The (110) surface of RhPtPd2Ga2 (space group Pmc21) (10.8 Å film) was studied in DFT-LDA, where its work function equals 4.9 eV.
Within DFT (PBEsol), the (010) ScHfAu4 surface (space group C2/m) (7.0 Å slab) is found to have a work function of 4.1 eV.
Within HSE06 hybrid DFT, the (110) surface of Hf5Fe4Cu (space group P4/mmm) (8.7 Å film) is found to have a work function of 4.3 eV.
the (100) CaPd4Bi2 surface (space group P42/mnm) (4.0 Å slab) was studied in HSE06 hybrid DFT, where its work function equals 4.4 eV.
The (11-20) surface of Zr2InN (space group R-3m) (8.1 Å film) was studied in HSE06 hybrid DFT, where its work function equals 3.3 eV.
the (10-10) CaMgIn surface (space group P-62m) (20.7 Å slab) was studied in SG4, where its work function equals 3.0 eV.
Within DFT (PBEsol), an In-for-Sn substitution in a sheet of SnO2 (1 of 12 replaced) is found to have a work function of 8.3 eV.
Within HISS, the (100) surface of Mg2Ag2In (space group P4/mbm) (7.5 Å film) is found to have a work function of 3.8 eV.
the (110) Zr8Sn surface (space group I4/mmm) (20.4 Å slab) was studied in DFT-LDA, where its work function equals 4.3 eV.
the (110) Zr6C5 surface (space group C2/m) (14.2 Å slab) was studied in DFT (PBEsol), where its work function equals 2.6 eV.
Within DFT-LDA, the (11-20) In4PAs3 surface (space group R-3m) (5.9 Å slab) is found to have a work function of 4.8 eV.
the (110) Ir3CoSi2 surface (space group Pmc21) (3.5 Å slab) was studied in HSE06 hybrid DFT (remark: doubtful), where its work function equals 4.9 eV.